DFT results

Task: estimate the rVV10 result for the point defect V_S⁰ (next to 2 Mo and 1 W) in ordered W₀.₅Mo₀.₅S₀.₅Te₁.₅ in Pm (24-atom simulation cell, with respect to the elemental phases).
Answer: formation energy 3.62 eV

Task: estimate the HSE06 result for the point defect V_Ga⁰ (site 3 of 3) in ordered YGa₀.₇₅Al₀.₂₅ in Pmm2 (32-atom simulation cell, with respect to the elemental phases) (remark: doubtful: it includes the strain energy of another functional's geometry).
Answer: formation energy 2.57 eV

Q: What does r2SCAN+D3(BJ) give for the point defect V_As⁰ (site 1 of 3) in As₃BGa₄Sb₂ in R3m (40-atom simulation cell, with respect to the elemental phases) (remark: doubtful: it includes the strain energy of another functional's geometry)?
A: The formation energy is 2.53 eV.

Q: What does PBEsol give for the point defect V_Ni⁰ in AlCu₅Ni₂ in Pbam (32-atom simulation cell, with respect to the elemental phases)?
A: The formation energy is 1.49 eV.

Q: What does PBEsol give for the point defect V_Te⁰ (site 3 of 5) in ordered Mg₀.₈Cd₀.₂Te in R3m (30-atom simulation cell, with respect to the elemental phases)?
A: The formation energy is 3.47 eV.

Task: estimate the AM05 result for the point defect Fᵢ⁰ in Al₆As₃P₂Sb in Pmm2 (24-atom simulation cell, with respect to the elemental phases) (remark: doubtful: it includes the strain energy of another functional's geometry).
Answer: formation energy -2.83 eV

Q: What does r2SCAN give for the point defect Na_Ba⁰ in Ba₃NaO₆Sb in R3̄c (44-atom simulation cell, with respect to the elemental phases)?
A: The formation energy is 4.79 eV.

Q: What does PBEsol give for the point defect V_S⁰ in ORb₂S₂Zn₂ in C2/m (28-atom simulation cell, with respect to the elemental phases)?
A: The formation energy is 3.44 eV.

Q: What does PBEsol give for a neutral Ti vacancy in Ti3In in Pm-3m (32-atom cell, In-rich)?
A: The formation energy is 1.75 eV.

Q: What does vdW-DF-cx give for the point defect V_Cu⁰ in Au₅CuMn in P4/mmm (28-atom simulation cell, with respect to the elemental phases) (remark: doubtful: it includes the strain energy of another functional's geometry)?
A: The formation energy is 0.64 eV.

Q: What does r2SCAN give for the point defect v_V⁰ in Al₂C₂Hf₃V in P3m1 (32-atom simulation cell, with respect to the elemental phases)?
A: The formation energy is 3.73 eV.

Task: estimate the PBEsol result for the point defect Nᵢ⁰ in vanadium monoboride in Pnma (32-atom cell, V-rich growth conditions).
Answer: formation energy 1.91 eV